| Formula | Space group | Functional | Result | experiment |
|---|---|---|---|---|
| BiCr₂AsO₆ | R3, No. 146 | r²SCAN+U | formation energy -1.9 eV per atom | - |
| BeCoO2 | I-42d | r²SCAN | volume 9 Å³ per atom | - |
| MgCdSe₂ | R3m, No. 160 | r²SCAN+rVV10 | volume 27 Å³ per atom | - |
| wurtzite-stannite Cu₂MnGeSe₄ | - | r²SCAN | largest atomic moment 4.26 μB; magnetisation 0.00 T | - |
| VCl₄ (vanadium tetrachloride) | I222, No. 23 | r²SCAN+U+rVV10 | formation energy -1.2 eV per atom | - |
| MoBP | P6₃/mmc, No. 194 | r²SCAN | formation energy 0.6 eV per atom | - |
| GdInBi | P4/nmm, No. 129 | GGA-PBE | magnetic moment 0.0 μB per atom | - |
| Cs2AuNb2Cl5 | I4/mmm | r²SCAN+rVV10 | largest atomic moment 1.13 μB; magnetisation 0.00 T; size of the spin polarisation at Fermi level 0.0 %; lead of parallel spins over the best other order -47 meV per magnetic atom | - |
| Ni2MnSn | P4/mmm | r²SCAN | shear modulus 50 GPa; Young's modulus 134 GPa | - |
| Mn₂MoCl₇ | P1, No. 1 | HSE | band gap by HSE06 3.24 eV | - |
| TaNiOs₂ | Pnma, No. 62 | r²SCAN | magnetic moment 0.0 μB per atom | - |
| HfTi₂Nb₄P | Cmcm, No. 63 | r²SCAN | density 8.09 g/cm³; cohesive energy 6.05 eV/atom; states at Fermi level 0.98 per eV per atom | - |
| BeMnAlO₄ | Pnma, No. 62 | r²SCAN+U | volume 9 Å³ per atom | - |
| YbOCl (ytterbium oxychloride) | P4/nmm, No. 129 | r²SCAN+rVV10 | formation energy -3.1 eV per atom | YbOCl (R-3m): formation enthalpy -229.9 kcal/mol, or -3.323 eV/atom (298.15 K) |
| ZnCo2F6 | Immm | r²SCAN+rVV10 | formation energy -2.3 eV per atom | - |
| BaCr₂H₆ | Cmmm, No. 65 | r²SCAN | magnetic moment 0.0 μB per atom | - |